DFT results

With r²SCAN, we obtain for thallium copper gallium selenide (Tl2Cu3GaSe4) in P42/mcm a magnetic moment of 0.0 μB per atom.
With r²SCAN, we obtain for TiNiAl in Cmcm a magnetic moment of 0.4 μB per atom.
With r²SCANh, we obtain for CaMn2Sb2 in P42mc a calculated bandgap of 1.1 eV.
Calculations on manganese iron rhenium oxide (MnFeRe2O8) in P-1 with r²SCAN+U yield a site magnetic moment (max.) of 4.10 μB, a saturation magnetisation μ_0M_s of 0.60 T and a FM stabilisation energy against the most favourable competing order of 16 meV per magnetic atom.